Computed values

## gas-phase reaction SiHCl3 + H2O → SiHCl2(OH) + HCl
ωB97M-V//PBE0-D3(BJ) results
reaction enthalpy at 298 K: -17.9 kJ/mol
Gibbs energy of reaction at 298 K and 1 bar: -19 kJ/mol
Gibbs energy of reaction at 500 K and 1 bar: -21 kJ/mol
Gibbs energy of reaction at 700 K and 1 bar: -22 kJ/mol